pair of neutral H and K atoms in vacuum, lowest electronic state found, head-on collision, by centre-of-mass energy / scalar-relativistic Hartree-Fock (remark: not checked against measurements) / distance of closest approach (at 1 eV): 1.581 Å / distance of closest approach (at 3 eV): 1.371 Å / distance of closest approach (at 10 eV): 1.001 Å / distance of closest approach (at 30 eV): 0.682 Å / distance of closest approach (at 100 eV): 0.4458 Å / distance of closest approach (at 300 eV): 0.2668 Å
pair of neutral C and Ir atoms in vacuum, lowest electronic state found, head-on collision, by centre-of-mass energy / scalar-relativistic ωB97M-V (remark: not checked against measurements; lacks spin-orbit coupling, which matters here) / distance of closest approach (at 1 eV): 1.265 Å / distance of closest approach (at 3 eV): 1.233 Å / distance of closest approach (at 10 eV): 1.152 Å / distance of closest approach (at 30 eV): 1.023 Å / distance of closest approach (at 100 eV): 0.835 Å
an isolated pair of neutral K and I atoms, lowest electronic state found, head-on collision, by centre-of-mass energy / scalar-relativistic LDA (remark: not checked against measurements) / distance of closest approach (at 1000 eV): 0.603 Å / distance of closest approach (at 3000 eV): 0.4102 Å
pair of neutral Na and Zr atoms in vacuum, lowest electronic state found, head-on collision, by centre-of-mass energy / scalar-relativistic MP2 (remark: not checked against measurements; less sure, as one determinant describes the pair poorly) / distance of closest approach (at 1 eV): 2.303 Å / distance of closest approach (at 3 eV): 1.936 Å